Simulation summary

1. a-In–Ga–Zn–O with cation ratio In:Ga:Zn = 1:1:2, metal with the most spin at an O vacancy (charge +1): HSE06 on r2SCAN geometries (remark: not checked against measurements; a learned potential made the glass; this method's Ga and In couplings were 30 to 70% too small in two measured radicals; the isotropic part lacks core polarization; such forms are almost never the stable ones; some sites may ionize in a larger cell; some sites aren't minima in HSE06) isotropic ⁶⁹Ga hyperfine coupling (mean over 17 sites where that is Ga) 1359 MHz, isotropic ⁶⁹Ga hyperfine coupling (lowest of 17 sites where that is Ga) 743 MHz, isotropic ⁶⁹Ga hyperfine coupling (highest of 17 sites where that is Ga) 2078 MHz, scatter (1σ) of the isotropic ⁶⁹Ga hyperfine coupling (over 17 sites where that is Ga) 420 MHz
2. amorphous oxide of Ga and Zn in the atomic ratio 1:1, Zn atom (bonded to 4 O; 2.41 Å from the defect) at interstitial H (charge -1; as H on metal; nearest metals Ga at 1.6 Å, Zn at 2.4 Å, Ga at 3.0 Å, Ga at 3.2 Å and Zn at 3.3 Å): LAK on r2SCAN geometries (remark: such values missed their lab check; a learned potential made the glass; usually not the lowest form at this charge) nuclear quadrupole coupling constant C_Q of ⁶⁷Zn 23.1 MHz
3. amorphous WO3 with 4.1 OH per nm² (a model of tungsten's native oxide), MoO2Cl2 adsorbed on a full inhibitor layer of bis(dimethylamino)dimethylsilane (bound by SiMe2(NMe2)2 + 2 H* → SiC4H13N* + C2H7N; 2.0 per nm²), less one molecule per cell,, 1.46 nm² cell, gas at 10 Pa: transition-state theory on r2SCAN+rVV10 (remark: not checked against measurements; one patch of a glass that a learned potential made; with estimated vibrations) log10 of the equilibrium fractional coverage by the intact molecule at 400 °C, ignoring reactions -3.3
4. amorphous SiO2 with 4.1 OH per nm², reaction [C2H3O2]* + Mo(CO)6 → [C2H3O2]Mo(CO)5* + CO at a full inhibitor layer of acetic acid (bound by AcOH + OH* → C2H3O2* + H2O; 3.4 per nm²), less one molecule per cell,, 1.45 nm² cell: r2SCAN+rVV10 (remark: not checked against measurements; one patch of a glass that a learned potential made; the slab has a lower form) transition-state energy relative to the separated reactants 0.83 eV, activation barrier from the adsorbed state 1.48 eV, energy of the adsorbed products relative to the separated reactants 0.28 eV, ΔEr for non-interacting reactants going to non-interacting products 0.47 eV
5. hydroxylated ZrO2(-111) in the monoclinic phase, with 4.5 bridging OH/nm², HfCl4 adsorbed on a full inhibitor layer of butanethiol (bound by BuSH + OH* → C4H9S* + H2O; 3.0 per nm²), supercell area 1.33 nm², p_gas = 10 Pa: transition-state theory on r2SCAN+rVV10 (remark: not checked against measurements; with estimated vibrations) log10 of the equilibrium fractional coverage by the intact molecule at 250 °C, ignoring reactions 0.0
6. wurtzite CdSe (space group P6_3mc), Sn substituting for Cd (SnCd): DD-RSH-CAM (remark: a charge may not be stable) zero-phonon line (ZPL) for hole capture at q = +1 1.38 eV, structural relaxation energy after a defect of charge +1 captures a hole 0.51 eV, mean energy of the phonons coupled to hole capture by a centre of charge +1 21 meV, Huang–Rhys factor (lower bound) for hole capture in the +1 charge state 24.6, classical barrier for nonradiative hole capture in charge state +1 0.37 eV, PL band maximum ħω_max for radiative capture of a VBM hole in charge state +1 0.87 eV
7. 4H-SiC(0001), with one OH on each top Si atom, O atom (bonded to C and Hf; accepting an H bond from O; one of 4 alike) of intact adsorbed Hf(OMe)4, coverage 1.02 per nm²: r2SCAN on r2SCAN+rVV10 geometries (remark: an idealized termination) Bader atomic charge q(O) in the electronic ground state -1.21 e, Bader charge on O in the core-hole state, including the charge of the hole -0.71 e, number of electrons gained by the adsorbate on core-hole formation from Bader analysis, which overestimates the charge transfer 0.14, max–min spread in initial-state O 1s chemical shifts among like atoms 0.44 eV
8. low-density amorphous structure of InGaZnO4 at 4.75 grams per cubic centimetre, In atom (neighbours O at 2.01, 2.05, 2.06 and 2.06 Å; nearest metal Ga at 3.16 Å; 3.16 Å from the defect) at an O vacancy (charge +1; the missing O was bonded to 1 In and 1 Ga; nearest metals Ga at 1.9 Å, In at 1.9 Å, In at 3.2 Å, Zn at 3.5 Å and Zn at 3.9 Å): LAK on r2SCAN geometries (remark: not checked against measurements; a learned potential made the glass; the isotropic part lacks core polarization; this form is never the stable one in HSE06) isotropic hyperfine parameter a for In-115 -24.5 MHz, smallest-magnitude eigenvalue of the In-115 hyperfine matrix -23.6 MHz, principal value of A(¹¹⁵In) with the second-largest magnitude -24.4 MHz, largest-magnitude principal value of the ¹¹⁵In hyperfine tensor -25.6 MHz
9. H-covered Si(100)-(2×1) at 1 ML (one H per dimer atom), reaction Si-H* + MoO2Cl2 → Si-Cl* + MoHO2Cl (ligand's swap with surface hydrogen), 1.18 nm² supercell: transition-state theory on r2SCAN+rVV10 (remark: not checked against measurements) lg(r/s⁻¹) per free surface site, gas → TS, 1 Torr, 100 °C -7.9, lg(r/s⁻¹) per free surface site, gas → TS, 1 Torr, 200 °C -6.1, lg(r/s⁻¹) per free surface site, gas → TS, 1 Torr, 300 °C -4.9, lg(r/s⁻¹) per free surface site, gas → TS, 1 Torr, 400 °C -4.1, log k (base 10, s⁻¹) referenced to the adsorbed state, T = 100 °C -1.2, log k (base 10, s⁻¹) referenced to the adsorbed state, T = 200 °C 1.6
10. c-In2O3, N-N pair (NO–NO), charge +3, spin 1/2, about C1 symmetry, nucleus: In with 5 O at 2.09 to 2.20 Å and 1 N at 2.45 Å, 2.45 Å from the atom with the most spin: PBEsol on HSE06 geometries (remark: the isotropic part lacks core polarization) Fermi contact hyperfine parameter a of ¹¹⁵In 174 MHz, ¹¹⁵In dipolar hyperfine coupling T (A∥ = A_iso + 2T) 18.9 MHz
11. amorphous oxide of In and Zn in the atomic ratio 1:3, O atom (bonded to 2 In and 2 Zn at 1.98 to 2.20 Å), defect-free, melt-quenched sample 2: HSE06 on r2SCAN geometries (remark: such values missed their lab check; a learned potential made the glass) nuclear quadrupole coupling constant C_Q of ¹⁷O 1.40 MHz
12. amorphous oxide of In and Ga in the atomic ratio 1:1, O atom (bonded to 1 In and 3 Ga; 3.47 Å from the defect) at interstitial H (charge -1; as H on metal; nearest metals Ga at 1.6 Å, In at 1.8 Å, Ga at 3.3 Å, In at 3.3 Å and In at 3.5 Å): r2SCAN (remark: not checked against measurements; a learned potential made the glass; usually not the lowest form at this charge; includes a lasting rearrangement of the glass; without the cell's charged background, about 0.2 eV higher per unit of positive charge; with the core hole its sign may differ) initial-state oxygen 1s core-electron binding energy minus its mean value in the film without defects -0.11 eV, initial-state chemical shift of the O 1s XPS binding energy from the same atom's defect-free value -0.20 eV
13. gas-phase dissociative ionization e⁻ + SiCl3(NEtMe) → SiCl2(NEtMe) + Cl⁺ + 2 e⁻: ωB97M-V//ωB97X-D3(BJ) (remark: not checked against measurements) thermodynamic energy threshold E_thr at 0 K 17.80 eV
14. elementary step BH2F* + * → BHF* + H* on Mo(110): harmonic transition-state theory on RPBE//rev-vdW-DF2 log10 of the backward rate constant in site⁻¹ s⁻¹ at 300 °C and unit coverages 8.4, log10 of the fraction of gas-phase collisions with the surface that lead to reaction at 300 °C 0.0
15. the reactant complex of the gas-phase protolysis TaF5 + HCOOH → Ta(HCOO)F4 + HF, singlet: ωB97X-D3(BJ) entropy difference ΔS vs. free reactants (298 K, 1 bar) -163.1 J/(mol K), overall charge on the first reactant's atoms by Hirshfeld (stockholder) partitioning -0.22 e
16. gas-phase ion-pair formation e⁻ + SnCl2(NCMe) → SnCl2⁻ + MeCN⁺ + e⁻, NCMe: acetonitrile: PBE0-D3(BJ)//ωB97X-D3(BJ) (remark: not checked against measurements) thermodynamic energy threshold E_thr at 0 K 10.79 eV